Simulation summary

Within scalar-relativistic MP2, a single gas-phase pair of neutral Mn and Ir atoms (most stable electronic state found, E = 0 for the dissociated atoms) (remark: not checked against measurements; lacks spin-orbit coupling, which matters here; less sure, as one determinant describes the pair poorly) is found to have a two-body interaction energy at 1.8 Å separation of 1.236 eV. a single gas-phase pair of neutral Zr and Ba atoms (most stable electronic state found, E = 0 for the dissociated atoms) was studied in scalar-relativistic ωB97M-V (remark: not checked against measurements), where its two-body interaction energy at 0.35 Å separation equals 8508.4 eV, its two-body interaction energy at 0.4 Å separation equals 5845.8 eV, its two-body interaction energy at 0.45 Å separation equals 4203.0 eV, its two-body interaction energy at 0.5 Å separation equals 3123.2 eV, its two-body interaction energy at 0.6 Å separation equals 1794.4 eV and its two-body interaction energy at 0.7 Å separation equals 1047.0 eV.